Computed values

At the HSE06 level, hafnon (HfSiO4) shows a formation enthalpy of -3.39 eV/atom. As measured, HfSiO4 (I41/amd) has a formation enthalpy of -2050.6 kJ/mol (hafnon (zircon structure), 298 K, drop solution calorimetry).
According to PBEsol, Ta2RhAuCo2Cd2 (space group P-4m2) (2 + 2 superlattice) has a formation enthalpy of -0.01 eV/atom.
According to RPA@r2SCAN, NbTiC (space group P3m1, trigonal) (periodic 1/1 multilayer) has a formation enthalpy of -0.59 eV/atom.
At the r²SCAN level, Ni3Sb (space group Pm-3m) shows a formation enthalpy of -0.11 eV/atom. When Ni3Sb (δ, Pmmn) is measured, the formation enthalpy is -75.3 kJ/mol, or -0.195 eV/atom.
At the r²SCAN level, ZnRuY2C (space group P4/mmm, tetragonal) shows a formation enthalpy of -0.51 eV/atom.
According to PET-MAD-S 1.6 (machine-learned potential), CdFrAs (space group P-6m2, hexagonal) has a formation enthalpy of -0.48 eV/atom.
According to PBEsol, GaAlFe2Mn4 (space group Pmmm, orthorhombic) (periodic 2/2 multilayer) has a formation enthalpy of -0.07 eV/atom.
According to HSE06, BaSrCa4SeTe5 (space group C2/m) (2 + 2 superlattice) has a formation enthalpy of -1.91 eV/atom.